First-principles data

Compound & Space group & Case & Method & Result \\
\hline
tetragonal Ge$_2$HfNi$_2$ & No. 139 & (100)-oriented surface, 5.7-Å-thick slab & r2SCAN & mean distance to the nearest neighbour 2.376 Å; distance between the film's outermost nuclei 4.474 Å; shortest distance between two atoms 2.221 Å \\
tetragonal Fe$_4$NbPt$_5$ & No. 123 & (101)-oriented surface, 10.8-Å-thick slab & r2SCAN & mean distance to the nearest neighbour 2.581 Å; distance between the film's outermost nuclei 10.05 Å; shortest distance between two atoms 2.428 Å \\
tetragonal In$_2$Rh & No. 140 & (101)-oriented surface, 10.7-Å-thick slab & PBEsol & mean distance to the nearest neighbour 2.674 Å; distance between the film's outermost nuclei 9.313 Å; shortest distance between two atoms 2.635 Å \\
AgAsFLa & - & film, in (100) orientation,, roughly 8 angstroms thick, using the ordered phase's crystallographic axes, outermost fluorine atoms replaced by chlorine & PBEsol & mean distance to the nearest neighbour 2.544 Å; height between the outermost atoms 8.256 Å; distance from a replaced site to the nearest atom of the rest of the film 2.859 Å \\
monoclinic Hg$_2$ORb$_4$ & No. 12 & (110)-oriented surface, 12.3-Å-thick slab & r2SCAN & mean distance to the nearest neighbour 2.730 Å; distance between the film's outermost nuclei 11.04 Å; shortest distance between two atoms 2.581 Å \\
cubic AsPdS & No. 198 & (001)-oriented surface, 11.8-Å-thick slab & r2SCAN & mean distance to the nearest neighbour 2.333 Å; distance between the film's outermost nuclei 10.35 Å; shortest distance between two atoms 2.243 Å \\
PbPo & Fm-3m & (110) surface, 11.6 Å film & r2SCAN & mean distance to the nearest neighbour 3.220 Å; distance between the film's outermost nuclei 9.463 Å; shortest distance between two atoms 3.158 Å \\
orthorhombic Pt$_2$Se$_2$Y$_7$ & No. 44 & (010)-oriented surface, 22.6-Å-thick slab & r2SCAN & mean distance to the nearest neighbour 2.872 Å; distance between the film's outermost nuclei 21.63 Å; shortest distance between two atoms 2.692 Å \\
tetragonal Ga$_2$NY$_4$ & No. 139 & (001)-oriented surface, 22.3-Å-thick slab & r2SCAN & mean distance to the nearest neighbour 2.578 Å; distance between the film's outermost nuclei 19.96 Å; shortest distance between two atoms 2.320 Å \\
CuIrS2 & R-3m & (11-20) surface, 10.7 Å film & r2SCAN & mean distance to the nearest neighbour 2.188 Å; distance between the film's outermost nuclei 8.795 Å; shortest distance between two atoms 2.129 Å \\
orthorhombic CHf$_2$Ni & No. 63 & (001)-oriented surface, 10.1-Å-thick slab & r2SCAN & mean distance to the nearest neighbour 2.288 Å; distance between the film's outermost nuclei 8.959 Å; shortest distance between two atoms 2.130 Å \\
tetragonal Ag$_2$Co$_3$Cu$_2$ & No. 107 & (100)-oriented surface, 5.3-Å-thick slab & PBEsol & mean distance to the nearest neighbour 2.404 Å; distance between the film's outermost nuclei 4.505 Å; shortest distance between two atoms 2.161 Å \\
Sr4Mg5La & P4/mmm & (101) surface, 12.0 Å film & r2SCAN & mean distance to the nearest neighbour 3.531 Å; distance between the film's outermost nuclei 11.56 Å; shortest distance between two atoms 3.392 Å \\
hexagonal Ga$_4$Ge$_2$Sc$_3$ & No. 189 & (10$\bar{1}$0)-oriented surface, 5.9-Å-thick slab & r2SCAN & mean distance to the nearest neighbour 2.655 Å; distance between the film's outermost nuclei 4.542 Å; shortest distance between two atoms 2.550 Å \\
rhombohedral Ni$_2$PdSc$_4$Zn & No. 166 & (10$\bar{1}$0)-oriented surface, 5.2-Å-thick slab & r2SCAN & mean distance to the nearest neighbour 2.581 Å; distance between the film's outermost nuclei 4.158 Å; shortest distance between two atoms 2.490 Å \\
monoclinic Al$_5$TaTi$_4$ & No. 10 & (110)-oriented surface, 7.7-Å-thick slab & r2SCAN & mean distance to the nearest neighbour 2.703 Å; distance between the film's outermost nuclei 7.022 Å; shortest distance between two atoms 2.576 Å \\
cubic Mg$_6$NSi$_2$ & No. 225 & (111)-oriented surface, 9.8-Å-thick slab & r2SCAN & mean distance to the nearest neighbour 2.278 Å; distance between the film's outermost nuclei 7.468 Å; shortest distance between two atoms 2.070 Å \\
orthorhombic C$_2$NiPu & No. 38 & (010)-oriented surface, 9.0-Å-thick slab & PBEsol & mean distance to the nearest neighbour 1.795 Å; distance between the film's outermost nuclei 7.862 Å; shortest distance between two atoms 1.358 Å \\
tetragonal Rh$_3$Ru & No. 139 & (100)-oriented surface, 5.7-Å-thick slab & r2SCAN & mean distance to the nearest neighbour 2.621 Å; distance between the film's outermost nuclei 3.657 Å; shortest distance between two atoms 2.614 Å \\
MgHg2SeTe2 & Cm & (010) surface, 6.8 Å film & HSE06 & mean distance to the nearest neighbour 2.656 Å; distance between the film's outermost nuclei 5.040 Å; shortest distance between two atoms 2.515 Å \\
tetragonal SeTe$_2$Y$_3$ & No. 139 & (110)-oriented surface, 11.8-Å-thick slab & r2SCAN & mean distance to the nearest neighbour 2.910 Å; distance between the film's outermost nuclei 9.893 Å; shortest distance between two atoms 2.816 Å \\
rhombohedral Ru$_4$Ti$_3$W & No. 166 & (11$\bar{2}$0)-oriented surface, 8.6-Å-thick slab & r2SCAN & mean distance to the nearest neighbour 2.565 Å; distance between the film's outermost nuclei 6.754 Å; shortest distance between two atoms 2.476 Å \\
Ag2PbMnCl6 & R-3 & (10-10) surface, 7.7 Å film & HSE06 & mean distance to the nearest neighbour 2.504 Å; distance between the film's outermost nuclei 6.884 Å; shortest distance between two atoms 2.332 Å \\
rhombohedral AlMg$_2$Pd$_4$Y & No. 166 & (11$\bar{2}$0)-oriented surface, 4.5-Å-thick slab & r2SCAN & mean distance to the nearest neighbour 2.628 Å; distance between the film's outermost nuclei 2.716 Å; shortest distance between two atoms 2.508 Å \\